Calculated properties

Formula	Symmetry	Case	Method	Result
Ruddlesden-Popper Sr2TiO4	I4/mmm	+3% shear strain between [110] and [001]	SOGGA11	elastic strain energy 2.439 meV atom⁻¹; shear stress component 1.812 GPa
Ni3In4Sn	P4mm	+2.25% uniaxial strain along [110], other dimensions held	GGA-PBEsol	elastic strain energy 3.540 meV atom⁻¹; applied uniaxial stress (σ > 0 for tension) 2.885 GPa